First-principles data

Compound	Symmetry	Case	Functional	Remark	Result	measured
MnClF	Pmmn, orthorhombic	-	r²SCAN+rVV10	-	exfoliation energy 12.8 meV/Å²	-
Ga3Sc (Strukturbericht L1_2) at 0.2 on the Sc-richness scale	-	-	VASP (PBEsol)	-	share of {100} facets 36.8 %; share of the leading facets 46.5 %; mean work function 4.26 eV; mean surface stress 2.11 N/m	-
Ti3Rh9Pt6H2	C2, monoclinic	-	r²SCAN	-	density 13.99 g/cm³; energy above competing phases 18 meV/atom; cohesive energy 5.57 eV/atom; states at Fermi level 0.72 per eV per atom	-
ZnTe, doped with 10^19.5 cm⁻³ Na, grown at 1000 °C with anion share 1	-	-	VASP (PBEsol)	-	log10 of the holes per cm³ 19.64; log10 of the compensating charge per cm³ 17.96	-
V2Au4Al2C	P-3m1	(0001) surface	r²SCAN	-	work function 5.25 eV	-
CaPd3	Pnma, orthorhombic	spin polarisation off	r²SCAN	-	formation energy -0.45 eV/atom	-
ThNCl	P4/nmm	-	TASK	-	calculated excess of the least direct gap over the band gap in TASK 0.38 eV	-
H2N–Si–Si(O)–NH2 surface dimer under +1.5% strain	-	-	GGA-PBE	-	strain and crowding energy 0.73 eV per dimer; ionisation energy 3.96 eV	-
silicon containing 10^19.8 boron atoms per cm³ and grown at 1000 °C	-	-	HSE (25% exact exchange in Si, 33% in Ge) defect energies with mass action	in holes, at the solubility limit	log10 of the doping limit per cm³ 19.27	-
FeBe3	Pm-3m	(111) surface, no spin	GGA-PBE	-	surface energy 1.98 J/m2	-
LaNiSnH	Pnma, orthorhombic	-	r²SCAN+rVV10	-	formation energy -0.67 eV/atom	-
Pa3As (211)	Pm-3m, cubic	-	GGA-PBE	-	surface energy 1.56 J/m2	-
Ti2Au2C	P-3m1, trigonal	-	r²SCAN	-	formation energy -0.64 eV/atom	-
BaAl2Sn2	I4/mmm, tetragonal	-	r²SCAN	-	net magnetic moment 0.00 μB/atom	-
Al2O3: α-Al2O3 with 1 C and 2 H added, structure 779b5d	-	-	r²SCAN	-	energy from the start -1.02 eV	-
cubic perovskite CsCaCl3	Pm-3m	-	HSE06	-	calculated least direct gap 7.07 eV	-
AgCuAl2Te4	P-4m2, tetragonal	-	HSE06+D3	-	calculated least direct gap 1.72 eV; density 5.51 g/cm³; energy above competing phases 21 meV/atom	-
ZnGaPS	R3m, rhombohedral	-	r²SCAN+rVV10	-	net magnetic moment 0.00 μB/atom	-
ZnBeSe2	Pna21, orthorhombic	Cl_Se	r²SCAN+rVV10, against HSE06's band edges	-	defect's donor level, below the conduction-band bottom 1.08 eV; defect's acceptor level, above the valence-band top 2.62 eV; defect's deepest level, from the nearer band edge 1.08 eV	-
copper iodide (CuI)	P4/nmm, tetragonal	(001) surface	HSE06, with the vacuum from r²SCAN+rVV10	-	ionisation energy by HSE06 5.45 eV; electron affinity by HSE06 2.53 eV	CuI (F-43m): ionisation energy 6 eV (photoemission threshold), electron affinity 2.1 eV
Sr3PO4N	Fmm2	compare: mixture	PBE against the same mixture	-	energy in PBE above the mixture of its competing phases 31 meV per atom	-
Ba3Sr2Nb4O15	P-3m1, trigonal	-	r²SCAN	-	calculated least direct gap 3.23 eV	-
Ir3ZnB2	P6/mmm, hexagonal	-	r²SCAN	-	density 14.45 g/cm³; energy above competing phases 191 meV/atom; cohesive energy 5.96 eV/atom; states at Fermi level 0.21 per eV per atom	-
La2NiRu	Pm-3m	-	r²SCAN	-	net magnetic moment 0.00 μB/atom	-